Calculated properties

When Cs5Tl2Mn2F11 in Amm2 is calculated with r2SCAN+U, the magnetization M is 0.00 μ_B/atom.
When MnLi4O3 in R-3m is calculated with DFT-r2SCAN, the largest site-resolved magnetic moment is 4.23 Bohr magnetons, the magnetisation μ0M is 0.00 T and the energetic preference for ferromagnetism over the lowest-lying alternative ordering is -26 meV per magnetic atom.
When ErHTe in P-6m2 is calculated with G₀W₀@r2SCAN (remark: 4f levels left out), the smallest direct quasiparticle gap from G0W0 on top of r2SCAN is 2.70 eV and the minimum direct gap minus fundamental gap from G0W0 on top of r2SCAN is 0.11 eV.
When YLiRb2Br6 elpasolite is calculated with DD-r2SCANH with spin-orbit coupling, the calculated bandgap energy is 6.78 eV.